Simulation summary

We ran r2SCAN+rVV10 on a restructured amorphous SiO$_{2}$ surface bearing OH groups following uptake of 0.7 HCl per nm² (1.45 nm² surface cell) (remark: one patch of a glass that a learned potential made) and found that its mean net atomic charge (Bader) of added Cl with 1 H neighbors is -0.42 e and its mean Cl-H bond length for added chlorine bonded to 1 H is 1.317 Å. When a pair of neutral K and Ga atoms in vacuum (energies in the center-of-mass system, collision at zero impact parameter, lowest state found) is calculated with scalar-relativistic PBE0 (remark: not checked against measurements), the minimum interatomic separation R$_{min}$ in a collision at 1000 eV is 0.518 Å and the minimum interatomic separation R$_{min}$ in a collision at 3000 eV is 0.3468 Å. We ran r2SCAN on an O atom (bonded to 2 In and 2 Zn at 2.02 to 2.20 Å) in amorphous In-Ga-Zn oxide (In:Ga:Zn = 5:1:6) (defect-free, quenched sample 4) (remark: such values missed their lab check; a learned potential made the glass) and found that its C_Q(¹⁷O) is -3.41 MHz and its EFG asymmetry parameter η is 0.45. We ran optB88-vdW//rev-vdW-DF2 on the loss of one H atom from adsorbed CH$_{3}$OH to the Co(0001) surface, leaving CH$_{3}$O* and H* (remark: not checked against measurements) and found that its reaction energy with each species adsorbed separately is -0.78 eV. When the reaction [C4H10O3P]H* + HfCl4 → [C4H10O3P]HfCl3* + HCl at a full inhibitor layer of butylphosphonic acid (bound by BuPO3H2 → PC4H10O3* + ½ H2; 5.7 per nm²) on clean (0001) facet of Ru (1.57 nm² supercell) is calculated with r2SCAN+rVV10 (remark: not checked against measurements; a higher saddle may lie on the way; an unconfirmed saddle; the reference layer relaxed to a lower form), the E$_{TS}$ − E(separated reactants) is 1.03 eV and the activation energy E$_{a}$ referenced to the adsorbed state is 1.46 eV. When N_O in amorphous In-Ga-Zn-O (In:Ga:Zn = 5:1:3) (E$_{F}$ at the conduction band edge, referenced to half the total energies of N$_{2}$ and O$_{2}$) is calculated with DD-PBE0 (remark: a learned potential made the glass; not checked against measurements, and a related check on crystals missed; a single hole may be bound too weakly), the formation energy spread (1σ) over sites at charge 0 is 0.25 eV. We ran r2SCAN-D4//ωB97X-D3(BJ) on homolytic cleavage of the Ag–Br bond in gaseous AgBr (remark: not checked against measurements; includes a large, rough spin-orbit shift) and found that its dissociation energy at 0 K is 2.84 eV. When B substituting for Si at the (101) twin boundary in C54 TiSi2 (one solute atom per 0.80 nm², with a the shortest axis and c the longest) is calculated with r2SCAN (remark: not checked against measurements; the host has moments that may be an artifact), the Δ(2γ_int) per solute atom in the Rice-Wang model, solute at its most stable site on either fracture surface (negative = embrittling) is -0.71 eV, the change in work of separation per unit area (solute at its most stable site on either fracture surface) is -0.14 J/m2 and the energy to transfer the solute from a substitutional site in bulk TiSi$_{2}$ to its most stable site on either fracture surface is -1.47 eV. We ran r2SCAN on HSE06 geometries on a Ni$_{\mathrm{i}}$ center in wurtzite GaN (charge +2, spin 1, about C3v symmetry, nucleus: Ni with 6 N at 2.08 to 2.33 Å and 6 Ga at 2.29 to 2.63 Å, part of the defect and with the most spin) and found that its ∫(ρ↑ − ρ↓) dV over the atom's Voronoi cell is 1.408 electrons. When an ordered monolayer of the alkyne C10H18 (R-C≡CH → RCC* + ½ H2, R = octyl) on clean Au(111) single-crystal surface (3.92 molecules per square nanometre, with 2 in the computational cell) is calculated with rev-vdW-DF2 (remark: this kind of calculation missed its lab check; such tilts were far too large; without the herringbone reconstruction), the avg. tail tilt vs. surface normal is 48 deg. When the reaction Rh(PF3)* → Rh* + PF3* on Al/Rh-terminated RhAl(110) is calculated with r2SCAN+rVV10//rev-vdW-DF2 (remark: the same calculation in rev-vdW-DF2 missed its lab check), the activation energy from the adsorbed reactant is 0.97 eV. When a Mo atom (in MoO2; bonded to 2 O, and to 2 Ir of the surface) of the adsorbed product of the step MoO2Cl* → MoO2* + Cl* (earlier: MoO2Cl2 dissociates at its bond to Cl) on bare Ir(111) (coverage 0.98 per nm²) is calculated with r2SCAN ΔSCF on r2SCAN+rVV10 geometries (remark: not checked against measurements; the product may have lower forms; less sure for a transition metal in a compound), the chemical shift of the molybdenum 3d5/2 binding energy relative to Mo with 2 O and 2 Cl neighbours in MoO$_{2}$Cl$_{2}$ vapour, with the surface's pre-adsorption work function added is -5.05 eV, the ΔE$_{B}$(Mo 3d5/2), initial-state part (vs. Mo bound to 2 O and 2 Cl in gas-phase MoO$_{2}$Cl$_{2}$, adsorbate-free surface WF added) is -1.43 eV and the final-state (screening) part of the Mo 3d5/2 shift (relative to Mo bonded to 2 O and 2 Cl in gaseous MoO2Cl2, after adding the adsorbate-free surface's work function) is -3.62 eV.